Relaxed structures from a DFT study of Ba on Al's site in Ga3AlAs4 (P-43m)

They can include metastable forms and reference structures, such as a clean host or a free molecule. Learned potentials proposed many of the starting structures, and made any amorphous part.

A periodic cell (Al5As24BaGa18, net moment 1 μB), relaxed in DD-RSH-CAM with forces of up to 0.23 eV/Å left:
48
Lattice="-5.6712 -5.6712 5.6712 -5.6712 5.6712 5.6712 -5.6712 0 -11.3425" pbc="T T T"
As -7.119 1.333 -7.149
Ga -8.368 -2.772 -5.674
Al -5.651 0.017 -5.75
Ga -8.534 2.779 -5.741
Ba -11.314 -4.796 -5.606
As -6.992 -1.351 -4.253
As -9.932 1.384 -4.271
As -4.294 1.415 -4.345
As -9.354 -3.799 -3.669
Ga -2.955 -0.13 -2.968
Ga -8.513 -0.012 -2.86
Ga -5.674 2.817 -2.871
Ga -14.189 -0.155 -2.8
Ga -11.397 2.755 -2.842
Ga -11.354 -2.761 -2.692
As -7.093 1.414 -1.46
As -4.252 -1.468 -1.388
As -12.775 1.328 -1.393
As -9.955 4.178 -1.421
As -9.929 -1.327 -1.333
Al -5.662 0.025 -0.077
Ga -8.501 -2.817 0.002
Ga -8.508 2.793 -0.007
Al -11.357 0.027 0.087
As -7.075 -1.343 1.345
As -12.775 -1.474 1.377
As -4.245 1.341 1.393
As -7.071 4.179 1.411
As -9.921 1.419 1.456
Ga -5.675 -2.8 2.715
Ga -2.845 -0.16 2.788
Ga -8.503 -0.02 2.848
Ga -5.629 2.772 2.84
Ga -11.346 2.818 2.865
Ga -14.069 -0.134 2.956
As -7.563 -3.925 3.757
As -10.013 -1.365 4.242
As -4.294 -1.483 4.289
As -12.719 1.407 4.34
As -7.084 1.379 4.256
As -4.302 4.19 4.278
Ga -8.632 -2.797 5.642
Al -11.358 -0.003 5.739
Al -5.675 -0.023 5.669
Ga -8.504 2.762 5.71
As -7.059 -1.486 7.045
As -9.906 1.332 7.134
As -7.076 4.148 7.067

A periodic cell (Al5As24BaGa18, charge +3, net moment 2 μB), relaxed in DD-RSH-CAM:
48
Lattice="-5.6712 -5.6712 5.6712 -5.6712 5.6712 5.6712 -5.6712 0 -11.3425" pbc="T T T"
Ga -8.693 -0.119 -8.209
As -7.043 1.356 -7.165
As -10.074 4.293 -6.89
Ga -8.477 2.841 -5.812
Ga -8.464 -2.741 -5.657
Al -5.609 0.004 -5.749
As -9.758 1.289 -4.375
As -6.93 -1.419 -4.297
As -9.677 -4.098 -4.076
As -13.09 3.385 -3.436
Ga -11.374 -2.774 -2.856
Ga -8.364 -0.053 -2.891
Ga -2.847 -0.116 -2.943
Ga -10.797 2.845 -2.922
As -12.98 1.573 -1.677
As -7.056 -4.189 -1.478
As -9.887 -1.375 -1.498
As -6.999 1.448 -1.534
As -9.73 4.283 -1.363
As -4.138 -1.441 -1.326
Ga -8.494 -2.813 -0.056
Al -11.252 0.117 -0.147
Al -5.627 0.057 -0.088
Ga -8.374 2.762 -0.004
Ba -0.932 0.123 0.539
As -12.694 -1.364 1.203
As -9.886 -4.268 1.328
As -7.077 -1.327 1.282
As -4.199 1.321 1.444
As -9.877 1.424 1.356
As -7.005 4.176 1.412
Ga -11.294 -2.792 2.683
Ga -5.643 -2.732 2.67
Ga -14.004 -0.074 2.797
Ga -8.487 -0.017 2.788
Ga -11.214 2.835 2.828
Ga -5.567 2.838 2.902
As -7.453 -3.864 3.815
As -9.997 -1.356 4.18
As -7.075 1.395 4.213
As -4.476 -1.488 4.434
Al -11.466 -0.031 5.597
Ga -8.652 -2.728 5.67
Ga -8.56 2.569 5.729
Al -5.81 0.037 5.754
As -7.196 -1.402 7.126
As -10.087 1.272 7.074
Ga -8.745 -0.134 8.552

A periodic cell (Al5As24BaGa18, charge -1), relaxed in HSE06 with forces of up to 0.16 eV/Å left:
48
Lattice="-5.6712 -5.6712 5.6712 -5.6712 5.6712 5.6712 -5.6712 0 -11.3425" pbc="T T T"
Ga -8.507 -0.123 -8.477
As -7.075 1.358 -7.123
As -9.845 4.127 -7.075
As -9.93 -1.452 -7.005
Al -5.68 -0.032 -5.736
Ga -8.455 2.769 -5.672
Ga -8.454 -2.845 -5.576
Al -11.339 -0.011 -5.645
As -4.323 1.406 -4.357
As -12.706 -1.449 -4.235
As -7.022 -1.396 -4.232
As -9.892 1.386 -4.229
As -9.769 -4.198 -4.086
As -12.802 4.045 -4.096
Ga -2.921 -0.025 -2.925
Ga -11.261 -2.841 -2.775
Ga -14.143 -0.109 -2.772
Ga -8.477 -0.017 -2.823
Ga -11.323 2.731 -2.751
As -7.067 1.456 -1.453
As -7.092 -4.205 -1.355
As -4.196 -1.451 -1.367
As -9.927 -1.359 -1.364
As -9.895 4.21 -1.401
As -12.763 1.359 -1.339
Al -5.628 0.061 -0.089
Ga -8.509 -2.779 0.032
Ga -8.483 2.819 0.03
Al -11.339 0.006 0.073
As -7.039 -1.289 1.331
As -12.755 -1.432 1.431
As -4.192 1.351 1.388
As -9.908 1.423 1.46
As -7.052 4.216 1.463
Ga -11.31 -2.812 2.817
Ga -5.653 -2.732 2.769
Ga -5.57 2.773 2.847
Ga -14.118 -0.012 2.908
Ga -8.486 -0.004 2.86
Ga -11.313 2.839 2.878
As -7.838 -3.504 3.506
As -10.032 -1.295 4.291
As -7.064 1.409 4.277
Ba -6.154 -5.198 5.366
Ga -8.603 -2.71 5.69
Al -11.414 0.061 5.746
Ga -8.509 2.741 5.776
As -9.944 1.339 7.188

A periodic cell (Al5As24BaGa18, charge -1), relaxed in DD-RSH-CAM with forces of up to 0.21 eV/Å left:
48
Lattice="-5.6712 -5.6712 5.6712 -5.6712 5.6712 5.6712 -5.6712 0 -11.3425" pbc="T T T"
Ga -8.507 -0.129 -8.479
As -7.077 1.356 -7.126
As -9.856 4.138 -7.058
As -9.934 -1.453 -7
Al -5.685 -0.034 -5.743
Ga -8.454 2.769 -5.671
Ga -8.455 -2.848 -5.576
Al -11.34 -0.011 -5.645
As -4.328 1.399 -4.365
As -12.701 -1.449 -4.237
As -7.017 -1.396 -4.235
As -9.892 1.381 -4.232
As -9.775 -4.211 -4.093
As -12.79 4.048 -4.102
Ga -2.922 -0.027 -2.927
Ga -11.259 -2.845 -2.777
Ga -14.143 -0.113 -2.767
Ga -8.475 -0.02 -2.823
Ga -11.317 2.728 -2.75
As -7.064 1.457 -1.454
As -7.092 -4.205 -1.353
As -9.931 -1.356 -1.362
As -4.193 -1.447 -1.36
As -9.895 4.21 -1.397
As -12.761 1.357 -1.338
Al -5.625 0.066 -0.093
Ga -8.51 -2.777 0.036
Ga -8.481 2.817 0.034
Al -11.34 0.007 0.073
As -7.033 -1.281 1.324
As -12.75 -1.43 1.429
As -4.19 1.347 1.384
As -9.91 1.417 1.458
As -7.044 4.217 1.465
Ga -11.302 -2.813 2.815
Ga -5.654 -2.73 2.766
Ga -14.116 -0.015 2.909
Ga -8.485 -0.008 2.86
Ga -11.31 2.84 2.88
Ga -5.564 2.773 2.851
As -7.852 -3.492 3.494
As -10.041 -1.286 4.295
As -7.06 1.407 4.279
Ba -6.169 -5.185 5.365
Ga -8.607 -2.703 5.689
Al -11.418 0.067 5.749
Ga -8.507 2.738 5.779
As -9.945 1.333 7.191

A periodic cell (Al5As24BaGa18, atomic moments summing to 0.5 μB), relaxed in r2SCAN with forces of up to 0.14 eV/Å left:
48
Lattice="-5.6712 -5.6712 5.6712 -5.6712 5.6712 5.6712 -5.6712 0 -11.3425" pbc="T T T"
As -9.955 -1.474 -7.053
As -7.115 1.355 -7.133
Al -5.656 0.016 -5.742
Ga -8.52 2.785 -5.712
Ga -8.381 -2.777 -5.648
As -9.928 1.391 -4.254
As -12.744 4.165 -4.253
As -7.004 -1.348 -4.245
As -9.424 -3.871 -3.729
Ga -2.94 -0.111 -2.953
Ga -5.679 -2.842 -2.802
Ga -14.177 -0.136 -2.792
Ga -8.508 -0.001 -2.847
Ga -11.383 2.775 -2.834
Ga -11.341 -2.772 -2.703
As -7.086 1.425 -1.458
As -4.243 -1.462 -1.394
As -12.772 1.356 -1.39
As -9.939 4.188 -1.409
As -7.051 -4.253 -1.328
As -9.931 -1.328 -1.341
Al -5.655 0.034 -0.079
Ga -8.508 -2.811 0
Ga -8.504 2.795 0
Al -11.355 0.038 0.082
As -9.965 -4.252 1.33
As -7.087 -1.323 1.34
As -12.765 -1.458 1.397
As -4.243 1.351 1.402
As -7.075 4.187 1.421
As -9.92 1.435 1.465
Ga -5.67 -2.766 2.7
Ga -11.34 -2.845 2.802
Ga -2.834 -0.139 2.803
Ga -5.625 2.778 2.844
Ga -8.503 0.003 2.854
Ga -14.07 -0.116 2.962
As -7.62 -3.827 3.711
As -10.015 -1.345 4.245
As -7.084 1.396 4.264
As -4.265 4.17 4.266
Ba -5.697 -4.816 5.647
Ga -8.647 -2.766 5.664
Al -11.361 0.014 5.749
Al -5.671 -0.014 5.671
Ga -8.491 2.783 5.723
As -7.056 -1.473 7.057
As -9.899 1.351 7.139
